Computed values

With r²SCAN+U, we obtain for strontium copper nickel fluoride (SrCuNiF₆) [C2] a hole effective mass mh* at 5° to the [101̄] axis of 17 m_0.

Calculations on AcKO₆Se₂ [R3̄] with r²SCAN yield a K-site Vzz of -1.84 ×10²¹ V/m², an EFG asymmetry parameter η at the K site of 0.00, an unsigned quadrupole coupling constant (QCC) of K of 2.69 MHz, a max. NQR freq. (K) of 1.34 MHz, an Ac-site Vzz of -3.07 ×10²¹ V/m² and an EFG asymmetry parameter η at the Ac site of 0.00.

Calculations on barium strontium ruthenium oxide (Ba₃SrRu₂O₉) [P3̄m1] with r²SCAN yield a Bader partial charge averaged over Ba sites of 1.60 e, a Bader partial charge averaged over Sr sites of 1.57 e, a Bader partial charge averaged over Ru sites of 2.09 e and a Bader partial charge averaged over O sites of -1.17 e.

Calculations on Sm2Tl [Pmmn] with r²SCAN yield an avg. Bader vol. (Sm) of 24.4 Å^3 and an avg. Bader vol. (Tl) of 40.4 Å^3.

With r²SCAN, we obtain for CeCoIn₅ intermetallic [P4/mmm] a distance between the nearest cobalt and indium atoms of 2.72 Å, a NN In–In separation of 2.86 Å and a distance between the nearest cerium and indium atoms of 3.28 Å.

With r²SCAN, we obtain for EuAsO4 [I41/amd] a net magnetization of 1.0 Bohr magnetons per atom.

With r²SCAN, we obtain for ScTiRh intermetallic [P4/nmm] a mean-field transition temperature TMF of 559 K, a θCW of 559 K and a spin wave (SW) bandwidth WSW of 761 meV.

With r²SCAN, we obtain for MgRh₂Pt₈ intermetallic [C2/m] a Rh 4d orbital occupancy per atom of 8.2, an EF-referenced center of mass of the occupied Rh 4d partial DOS of -2.68 eV, a Pt 5d orbital occupancy per atom of 9.0 and an EF-referenced center of mass of the occupied Pt 5d partial DOS of -3.50 eV.